DFT results

compound	space group	theory	result
Y3BO6	Cmc21	r²SCAN	me* along a 1.5 m0; conduction-band effective mass along c 2.5 m0; electron effective mass along the b axis 10 m0
NaTl5I6	C2/m, no. 12	r2SCAN+rVV10	electron effective mass m* along a direction tilted 8° from the reciprocal axis a* 0.32 m0; effective mass mn* for electrons 8° away from the c axis 0.36 m0; electron effective mass along the b axis 0.38 m0
PtSiP	Pbca, no. 61	r²SCAN	me* along a 0.73 m0; electron effective mass along the b axis 1.1 m0; conduction-band effective mass along c 2.3 m0
AgCoF3	C2/m, no. 12	r2SCAN+U	electron effective mass along the b axis 0.50 m0; electron m* at 11° relative to the a–b plane normal 0.58 m0; electron mass 11° off the a-axis 0.74 m0
α-SmB3O6	-	r²SCAN	electron effective mass along the b axis 1.4 m0; effective mass mn* for electrons 15° away from the c axis 2.3 m0; electron effective mass m* along a direction tilted 15° from the reciprocal axis a* 8.3 m0
LaCuPI	R-3m, no. 166	r2SCAN+rVV10	electron effective mass in the ab plane 0.69 m0; conduction-band effective mass along c 1.4 m0
Na2FeH2F8	C2/m, no. 12	r2SCAN+U	electron m* at 17° relative to the a–b plane normal 4.1 m0; electron effective mass along the b axis 9.8 m0
Ag3P2O7	Imma, no. 74	r²SCAN	me* along a 1.4 m0; electron effective mass along the b axis 1.4 m0; conduction-band effective mass along c 4.8 m0
Cs3Fe2Br9	P6_3/mmc, no. 194	r2SCAN+U+rVV10	electron effective mass in the ab plane 6.7 m0; conduction-band effective mass along c 25 m0
TlWF6	P-1, no. 2	r2SCAN+U	me* (8° from [1−10]) 9.4 m0; me* (4° from [110]) 14 m0; electron m* at 9° relative to the a–b plane normal 20 m0
C10H4ClMnO4S	P-1	r2SCAN+rVV10	electron effective mass at 10° from the b axis 8.2 m0; me* (19° from [1−11]) 20 m0; electron effective mass m* along a direction tilted 17° from the reciprocal axis a* 41 m0
Rb2SrZn2O4	C2/m, no. 12	r²SCAN	electron effective mass along the b axis 0.34 m0; electron mass 10° off the a-axis 0.36 m0; electron m* at 10° relative to the a–b plane normal 0.41 m0
AlNb4Te8	R3m, no. 160	r2SCAN+rVV10	electron effective mass in the ab plane 1.0 m0; conduction-band effective mass along c 1.8 m0
Li8Bi2Po	Immm	r²SCAN	me* along a 0.29 m0; conduction-band effective mass along c 0.33 m0; electron effective mass along the b axis 0.77 m0
CaScF5	Immm	r²SCAN	me* along a 1.3 m0; electron effective mass along the b axis 50 m0
PbUSn2S6	R3, no. 146	r2SCAN+rVV10	electron effective mass in the ab plane 29 m0